crystal; symmetry; method; formation enthalpy [eV atom⁻¹]
tetragonal germanium arsenide; -; r2SCAN+rVV10; 0.06
Zr2InGa5; I4/mmm; r²SCAN; -0.41